ZnMg2O3 (I4/mmm) was studied in the study of doping limits (r²SCAN, against HSE06's band edges), where its lowest Fermi level attainable by p-type doping, referenced to the VBM equals 0.24 eV and its upper limit of the Fermi level under n-type doping, measured down from the CBM equals 0.83 eV.

Within the study of doping limits (r²SCAN, against HSE06's band edges), Sn2ZnHgP4 (I-4) is found to have a lowest Fermi level attainable by p-type doping, referenced to the VBM of 0.39 eV and an upper limit of the Fermi level under n-type doping, measured down from the CBM of -0.24 eV.

Within the study of doping limits (r²SCAN+rVV10, against HSE06's band edges), LiNbSeS (P63mc) is found to have a lowest Fermi level attainable by p-type doping, referenced to the VBM of -1.30 eV and an upper limit of the Fermi level under n-type doping, measured down from the CBM of 0.76 eV.

chalcopyrite copper aluminum disulfide (I-42d) was studied in the study of doping limits (r²SCAN, against HSE06's band edges), where its lowest Fermi level attainable by p-type doping, referenced to the VBM equals -0.28 eV and its upper limit of the Fermi level under n-type doping, measured down from the CBM equals 1.47 eV.

Within the study of doping limits (r²SCAN, against HSE06's band edges), Sn2K4GeSi (I-4) is found to have a lowest Fermi level attainable by p-type doping, referenced to the VBM of -0.11 eV and an upper limit of the Fermi level under n-type doping, measured down from the CBM of -0.20 eV.

MgGe2S2 (P-3m1) was studied in the study of doping limits (r²SCAN, against HSE06's band edges), where its lowest Fermi level attainable by p-type doping, referenced to the VBM equals -0.94 eV and its upper limit of the Fermi level under n-type doping, measured down from the CBM equals -0.21 eV.

TiBaLi2Se4 (I-42m) was studied in the study of doping limits (r²SCAN+rVV10, against HSE06's band edges), where its lowest Fermi level attainable by p-type doping, referenced to the VBM equals 0.22 eV, its upper limit of the Fermi level under n-type doping, measured down from the CBM equals 0.90 eV and its lower of the n-type and p-type doping limits equals 0.22 eV.

PbCaN2 (R-3m) was studied in the study of doping limits (r²SCAN+rVV10, against HSE06's band edges), where its lowest Fermi level attainable by p-type doping, referenced to the VBM equals 0.83 eV and its upper limit of the Fermi level under n-type doping, measured down from the CBM equals 0.35 eV.

Within the study of doping limits (r²SCAN, against HSE06's band edges), NdKTe2 (R-3m) is found to have a lowest Fermi level attainable by p-type doping, referenced to the VBM of -0.05 eV and an upper limit of the Fermi level under n-type doping, measured down from the CBM of -0.63 eV.

AlGa2InAs4 (Pmn21) was studied in the study of doping limits (r²SCAN+rVV10, against HSE06's band edges), where its lowest Fermi level attainable by p-type doping, referenced to the VBM equals -0.77 eV and its upper limit of the Fermi level under n-type doping, measured down from the CBM equals -0.33 eV.

Within the study of doping limits (r²SCAN+rVV10, against HSE06's band edges), NbLi3Se4 (Pna21) is found to have a lowest Fermi level attainable by p-type doping, referenced to the VBM of 1.20 eV, an upper limit of the Fermi level under n-type doping, measured down from the CBM of 0.78 eV and a lower of the n-type and p-type doping limits of 0.78 eV.

Within the study of doping limits (r²SCAN+rVV10, against HSE06's band edges), Al5BeMg9Cu5Te20 (I-4) is found to have a lowest Fermi level attainable by p-type doping, referenced to the VBM of 0.61 eV, an upper limit of the Fermi level under n-type doping, measured down from the CBM of 1.39 eV and a lower of the n-type and p-type doping limits of 0.61 eV.

Within the study of doping limits (r²SCAN, against HSE06's band edges), BaZrO3 (barium zirconate) (I4/mcm) is found to have a lowest Fermi level attainable by p-type doping, referenced to the VBM of 0.89 eV and an upper limit of the Fermi level under n-type doping, measured down from the CBM of -0.67 eV.

Within the study of doping limits (r²SCAN, against HSE06's band edges), ZnSiP2 (zinc silicon phosphide) (Pca21) is found to have a lowest Fermi level attainable by p-type doping, referenced to the VBM of -0.04 eV, an upper limit of the Fermi level under n-type doping, measured down from the CBM of 0.12 eV and a larger of the n-type and p-type doping limits of 0.12 eV.

Ta2SrK2O7 (I4/mmm) was studied in the study of doping limits (r²SCAN, against HSE06's band edges), where its lowest Fermi level attainable by p-type doping, referenced to the VBM equals 1.30 eV and its upper limit of the Fermi level under n-type doping, measured down from the CBM equals -1.02 eV.

Within the study of doping limits (r²SCAN, against HSE06's band edges), Bi2Ba2O5 (Pnma) is found to have a lowest Fermi level attainable by p-type doping, referenced to the VBM of 0.71 eV and an upper limit of the Fermi level under n-type doping, measured down from the CBM of 0.08 eV.

wurtzite-derived zinc antimony nitride was studied in the study of doping limits (r²SCAN, against HSE06's band edges), where its lowest Fermi level attainable by p-type doping, referenced to the VBM equals 1.04 eV and its upper limit of the Fermi level under n-type doping, measured down from the CBM equals -0.86 eV.

Within the study of doping limits (r²SCAN+rVV10, against HSE06's band edges), ZnTiN2 (zinc titanium nitride) (P21) is found to have a lowest Fermi level attainable by p-type doping, referenced to the VBM of 1.16 eV, an upper limit of the Fermi level under n-type doping, measured down from the CBM of 0.78 eV and a lower of the n-type and p-type doping limits of 0.78 eV.

ZnCdHgMgTe4 (I-4) was studied in the study of doping limits (r²SCAN, against HSE06's band edges), where its lowest Fermi level attainable by p-type doping, referenced to the VBM equals -0.02 eV and its upper limit of the Fermi level under n-type doping, measured down from the CBM equals 0.17 eV.

Within the study of doping limits (r²SCAN, against HSE06's band edges), AlIn3O6 (R3) is found to have a lowest Fermi level attainable by p-type doping, referenced to the VBM of 1.14 eV and an upper limit of the Fermi level under n-type doping, measured down from the CBM of -1.10 eV.

Within the study of doping limits (r²SCAN, against HSE06's band edges), MgP2 (Pna21) is found to have a lowest Fermi level attainable by p-type doping, referenced to the VBM of -0.07 eV, an upper limit of the Fermi level under n-type doping, measured down from the CBM of -0.28 eV and a larger of the n-type and p-type doping limits of -0.07 eV.

Within the study of doping limits (r²SCAN, against HSE06's band edges), TiO2 (titanium dioxide) (I4/mmm) is found to have a lowest Fermi level attainable by p-type doping, referenced to the VBM of 1.21 eV and an upper limit of the Fermi level under n-type doping, measured down from the CBM of -1.00 eV.

Bi2CaO6 (P-31m) was studied in the study of doping limits (r²SCAN, against HSE06's band edges), where its lowest Fermi level attainable by p-type doping, referenced to the VBM equals 2.11 eV and its upper limit of the Fermi level under n-type doping, measured down from the CBM equals -0.94 eV.

Ga3InS6 (Pc) was studied in the study of doping limits (r²SCAN+rVV10, against HSE06's band edges), where its lowest Fermi level attainable by p-type doping, referenced to the VBM equals 0.31 eV.

Zn3MgO4 (R3m) was studied in the study of doping limits (r²SCAN, against HSE06's band edges), where its lowest Fermi level attainable by p-type doping, referenced to the VBM equals 0.00 eV and its upper limit of the Fermi level under n-type doping, measured down from the CBM equals -1.73 eV.

Within the study of doping limits (r²SCAN+rVV10, against HSE06's band edges), chalcopyrite MgGeSb2 is found to have a lowest Fermi level attainable by p-type doping, referenced to the VBM of -0.10 eV and an upper limit of the Fermi level under n-type doping, measured down from the CBM of 0.13 eV.

Within the study of doping limits (r²SCAN, against HSE06's band edges), CsGaSb4 (Pnma) is found to have a lowest Fermi level attainable by p-type doping, referenced to the VBM of -0.22 eV and an upper limit of the Fermi level under n-type doping, measured down from the CBM of -0.51 eV.

Within the study of doping limits (r²SCAN, against HSE06's band edges), pyrochlore Pt2Er2O7 is found to have a lowest Fermi level attainable by p-type doping, referenced to the VBM of -0.75 eV.

monoclinic copper germanium sulfide (Cc) was studied in the study of doping limits (r²SCAN, against HSE06's band edges), where its lowest Fermi level attainable by p-type doping, referenced to the VBM equals -0.52 eV and its upper limit of the Fermi level under n-type doping, measured down from the CBM equals 0.33 eV.

Within the study of doping limits (r²SCAN+rVV10, against HSE06's band edges), SnBa3Si3Se (Cc) is found to have a lowest Fermi level attainable by p-type doping, referenced to the VBM of -0.07 eV and an upper limit of the Fermi level under n-type doping, measured down from the CBM of -0.50 eV.

Within the study of doping limits (r²SCAN+rVV10, against HSE06's band edges), MgCa3Sb2N6 (C2/m) is found to have a lowest Fermi level attainable by p-type doping, referenced to the VBM of 1.10 eV, an upper limit of the Fermi level under n-type doping, measured down from the CBM of 0.55 eV and a lower of the n-type and p-type doping limits of 0.55 eV.

Within the study of doping limits (r²SCAN, against HSE06's band edges), ZnTeO4 (P21/c) is found to have a lowest Fermi level attainable by p-type doping, referenced to the VBM of 1.21 eV and an upper limit of the Fermi level under n-type doping, measured down from the CBM of -0.75 eV.